When tetragonal NaTl$_2$ScF$_6$ (space group P4/mmm, #123) is calculated with DFT (r2SCAN), the formation energy from the elements is -3.07 eV/atom.